Computed values

We ran DFT (r2SCAN) on the calcium copper gallium silicide Ca₂Cu₃Ga₄Si in P4̄m2, #115 and found that its DOS at the Fermi level is 0.35 per eV per atom. When Mn2PuO6 in Pnnm is calculated with r²SCAN+U, the electric field gradient (EFG) V_zz at manganese nuclei is -2.02 ×10²¹ V/m², the asymmetry parameter of the electric field gradient at Mn is 0.40, the modulus of the manganese nuclear quadrupole coupling e²Qq/h is 16.1 MHz and the highest pure quadrupole resonance frequency of manganese is 4.69 MHz.